Within r2SCAN meta-GGA, orthorhombic Au5Ta (Amm2, orthorhombic) (remark: without LO-TO splitting) is found to have a top zone-centre optical mode of 145 1/cm. Within PET-OMat-S (machine-learned potential), the Ag_Se^{0} defect (next to 1 Ag, 2 Na and 3 Y) in monoclinic AgNaSe4Y2 (P2/m, monoclinic) (32-atom cell, chemical potentials of the pure elements) is found to have an E_form of 3.44 eV. Within DFT-LDA, the Vac_Ga^{0} defect (site 1 of 3) in orthorhombic Co6Ga5Ge (Cmmm, orthorhombic) (36-site supercell) is found to have a density of states within about 0.4 eV of the Fermi energy of 0.660 states/eV per atom. Within MACE-MPA-0 (machine-learned potential), CoPtNi2 (I-4m2) is found to have a G_H of 109.0 GPa, an E_VRH of 281.5 GPa, a c11 of 327.7 GPa, a c12 of 172.2 GPa, a c13 of 172.5 GPa and a c33 of 329.1 GPa. RuTlTeO6 (P312) was studied in mBEEF, where its density of states within about 0.4 eV of the Fermi energy equals 0.276 states/eV per atom, its spin polarisation near the Fermi level equals -38.09 % and its maximum spin magnetic moment on a single atom equals 1.225 μ_B. trigonal BaPtSr (P3m1, trigonal) was studied in HSE06 hybrid DFT (remark: doubtful), where its average Fermi velocity equals 4.481 10⁵ m/s. Within optB88-vdW, the (10-11) surface of La2Al2Se (R-3m) (14.9 Å film) is found to have a workfunction of 2.37 eV. monoclinic AgCaLaSe3 (P21/m, monoclinic) was studied in HSE06 hybrid DFT, where its smallest interatomic separation equals 2.656 Å.